Formula & Case & Functional & Remark & Bond dissociation energy at 0 K [eV] \\
\hline
gas-phase dissociation InMe(Me-amd) → InMe + Me-amd & Me-amd: N,N'-dimethylacetamidinato & B2GP-PLYP-D3(BJ)//ωB97X-D3(BJ) & not checked against measurements & 2.05 \\
the gas-phase dissociation MoO2(OEt) → MoO2 + OEt & - & ωB97M-V//ωB97X-D3(BJ) & not checked against measurements; a structure keeps a stray imaginary mode & 4.39 \\
the gas-phase dissociation Al(NCO)3 → Al(NCO)2 + NCO & - & PBE0-D3(BJ)//ωB97X-D3(BJ) & not checked against measurements & 5.17 \\
gas-phase dissociation Fe(CO)3(CNMe) → Fe(CO)3 + CNMe & CNMe: methyl isocyanide & r2SCAN-D4//ωB97X-D3(BJ) & not checked against measurements; a ground state's spin is unsure & 1.84 \\
gas-phase dissociation IrMe(CO) → IrMe + CO & - & PBE0-D3(BJ)//ωB97X-D3(BJ) & not checked against measurements; includes a large, rough spin-orbit shift & 2.44 \\
gas-phase dissociation HfCp2Cl2 → HfCp2Cl + Cl & - & ωB97M-V//ωB97X-D3(BJ) & not checked against measurements & 4.66 \\
gas-phase dissociation ZnEt(OiPr) → ZnEt + OiPr & - & PBE0-D3(BJ)//ωB97X-D3(BJ) & not checked against measurements & 3.56 \\
reaction SnH₃(g) → SnH₂(g) + H(g) & - & B2GP-PLYP-D3(BJ)//ωB97X-D3(BJ) & not checked against measurements & 1.94 \\
gas-phase dissociation Pt(acac)2 → Pt(acac) + acac & acac: acetylacetonato & r2SCAN-D4//ωB97X-D3(BJ) & not checked against measurements & 5.04 \\
gas-phase dissociation Si2Me6 → SiMe2(SiMe3) + CH3 & - & PBE0-D3(BJ)//ωB97X-D3(BJ) & not checked against measurements & 3.60 \\
gas-phase dissociation WO2H(OiPr) → W(O)H(OiPr) + O & - & B2GP-PLYP-D3(BJ)//ωB97X-D3(BJ) & not checked against measurements & 7.66 \\
the gas-phase dissociation MoCpCl(CO) → MoCl(CO) + Cp & - & B2GP-PLYP-D3(BJ)//ωB97X-D3(BJ) & not checked against measurements & 4.11 \\
reaction ReI₂(g) → ReI(g) + I(g) & - & B2GP-PLYP-D3(BJ)//ωB97X-D3(BJ) & not checked against measurements; a ground state's spin is unsure & 3.56 \\
gas-phase dissociation AlMe(OH2) → AlMe + H2O & - & r2SCAN-D4//ωB97X-D3(BJ) & not checked against measurements & 0.34 \\
reaction MoSCl₄(g) → MoCl₄(g) + S(g) & - & ωB97M-V//ωB97X-D3(BJ) & not checked against measurements; unsure, as CCSD(T) disagrees & 2.43 \\
reaction SiH(NCO)(g) → Si(NCO)(g) + H(g) & - & CCSD(T)//ωB97X-D3(BJ) & not checked against measurements & 3.12 \\
gas-phase dissociation BCl2(dmp) → BCl2 + dmp & dmp: 3-dimethylaminopropyl & ωB97M-V//ωB97X-D3(BJ) & not checked against measurements & 5.50 \\
gas-phase dissociation nacnac → CH3NCCHC(CH3)NCH3 + CH3 & parent molecule: the neutral radical of the N,N'-dimethyl-2,4-pentanediiminato ligand & PBE0-D3(BJ)//ωB97X-D3(BJ) & not checked against measurements & 1.79 \\
reaction NiClBr(g) → NiCl(g) + Br(g) & - & B2GP-PLYP-D3(BJ)//ωB97X-D3(BJ) & not checked against measurements; spin-contaminated; an electronic state is unsure & 3.73 \\
the gas-phase dissociation LaCl2(OMe) → LaCl2 + OCH3 & - & B2GP-PLYP-D3(BJ)//ωB97X-D3(BJ) & not checked against measurements & 4.95 \\
the gas-phase dissociation Htfac → CH3C(O)CHCCF3 + OH & parent molecule: trifluoroacetylacetone (enol) & r2SCAN-D4//ωB97X-D3(BJ) & not checked against measurements & 5.04 \\
reaction SbOF₃(g) → SbOF₂(g) + F(g) & - & r2SCAN-D4//ωB97X-D3(BJ) & not checked against measurements & 3.65 \\
the gas-phase dissociation TeF → Te + F & - & PBE0-D3(BJ)//ωB97X-D3(BJ) & not checked against measurements & 3.43 \\
the gas-phase dissociation MoS2 → MoS + S & - & CCSD(T)//ωB97X-D3(BJ) & not checked against measurements; some of this molecule's thresholds have a large triples correction & 4.72 \\